Simulation summary

- SrCuInSe3 (P21/m): DFT-PBEsol bulk modulus B_0 48 GPa